First-principles data

Pt$_2$RhRuFe$_2$ (space group P4mm, #99), 1/1 SL / LDA (remark: not the ground state; doubtful: it includes the strain energy of another functional's geometry) / enthalpy of formation: -0.04 eV/atom
ScZrLaSi (space group C2/m, #12), 2/2 SL / HSE06 (remark: doubtful: it includes the strain energy of another functional's geometry) / enthalpy of formation: -0.49 eV/atom
RhCaO (space group P4$_2$/mmc, #131) / r2SCAN / enthalpy of formation: -1.41 eV/atom
Al$_2$MgSe$_4$ (space group P$\bar{4}$2m, #111) / TM (remark: doubtful: it includes the strain energy of another functional's geometry) / enthalpy of formation: -0.95 eV/atom
Mg3ZnSe2S2 (space group Pm), 2 + 2 superlattice / PBEsol / enthalpy of formation: -1.15 eV/atom
SiGeS4 (space group P21) / PET-MAD-S 1.6+D3(BJ) (machine-learned potential) / enthalpy of formation: -0.66 eV/atom
Ti2TaNbBi2 (space group P4mm), 1 + 1 superlattice / HSE06 / enthalpy of formation: -0.03 eV/atom
BiMg$_2$Sr$_2$Sb (space group P4/nmm, #129), 2/2 SL / HSE06 (remark: doubtful: it includes the strain energy of another functional's geometry) / enthalpy of formation: -0.77 eV/atom
Co$_2$RuFeSc$_8$ (space group P422, #89), 1/1 SL / OFR2 (remark: doubtful: it includes the strain energy of another functional's geometry) / enthalpy of formation: -0.23 eV/atom
GaInZrTa (space group P4mm, #99) / PET-OMAD-S (machine-learned potential) / enthalpy of formation: -0.24 eV/atom
CoIr$_2$MgC (space group P4/mmm, #123) / PBEsol / enthalpy of formation: -0.06 eV/atom
Al$_4$Ni$_2$ScLu (space group Amm2, #38), 1/1 SL / PBEsol / enthalpy of formation: -0.66 eV/atom
RuCoFe$_4$Cr$_2$ (space group P$\bar{4}$m2, #115), 1/1 SL / PET-OMat-S (machine-learned potential) / enthalpy of formation: 0.07 eV/atom
ordered LiLuPdSi$_{0.5}$Ge$_{0.5}$ (space group R3m, #160), 2/2 SL / HSE06 / enthalpy of formation: -0.82 eV/atom
AlB2-type CrB$_2$ / SevenNet-0 (machine-learned potential) / enthalpy of formation: -0.41 eV/atom [expt.: formation enthalpy -129.8 kJ/mol (hexagonal)]
NiCo (space group P4/nmm, #129) / MACE-MPA-0 (machine-learned potential) / enthalpy of formation: -0.01 eV/atom
CaRu2SiGe (space group I4mm) / SevenNet-l3i5 (machine-learned potential) / enthalpy of formation: -0.64 eV/atom
AlTe (space group Fm$\bar{3}$m, #225) / PBEsol / enthalpy of formation: -0.22 eV/atom
Rh$_5$Ru$_5$Cr$_2$ (space group Pmma, #51), 2/2 SL / PBEsol / enthalpy of formation: 0.03 eV/atom
Ru$_2$ZrSi$_2$ (space group I4/mmm, #139) / r2SCAN / enthalpy of formation: -0.84 eV/atom
ordered Cs$_{1.5}$Rb$_{0.5}$KBi (space group P3m1, #156) / HSE06 / enthalpy of formation: -0.42 eV/atom
AuNi$_2$La$_2$ (space group Cmmm, #65) / PET-OMat-S (machine-learned potential) / enthalpy of formation: -0.55 eV/atom
ZnMgBa$_2$N (space group P4/mmm, #123) / HSE06 / enthalpy of formation: -0.21 eV/atom
ordered ZrSi$_{0.5}$Ge$_{1.5}$ (space group Amm2, #38) / HSE06 / enthalpy of formation: -0.34 eV/atom
MoNi3 (space group Pm-3m) / HSE06 (remark: doubtful: it includes the strain energy of another functional's geometry) / enthalpy of formation: 0.24 eV/atom
Gd$_2$B$_3$C$_2$ (space group Cmmm, #65) / SevenNet-0 (machine-learned potential) / enthalpy of formation: -0.55 eV/atom
Ni$_2$PtIr$_3$ (space group P3m1, #156) / r2SCAN (remark: doubtful: it includes the strain energy of another functional's geometry) / enthalpy of formation: 0.10 eV/atom
Pd2Pt2CoNi (space group P21/m), 2 + 2 superlattice / PET-OMat-S (machine-learned potential) / enthalpy of formation: -0.06 eV/atom
ordered Na$_{0.5}$Li$_{0.5}$TaO$_3$ (space group R3, #146), 1/1 SL / SCAN / enthalpy of formation: -2.93 eV/atom
BaSrAt4 (space group P-3m1), 1 + 1 superlattice / r2SCAN+rVV10 (remark: doubtful: it includes the strain energy of another functional's geometry) / enthalpy of formation: -1.95 eV/atom
Ga$_2$ZnV (space group I$\bar{4}$m2, #119) / RPA@r2SCAN / enthalpy of formation: -0.16 eV/atom
Ru$_2$Si (space group Pnma, #62) / MACE-MPA-0 (machine-learned potential) / enthalpy of formation: -0.40 eV/atom